[vdW-DF3-opt1] Rh5ZrSc4 (P4/mmm), Hf substituting for Zr, 1 in 4 (remark: doubtful: it includes the strain energy of another functional's geometry): ΔE_sub = -0.26 eV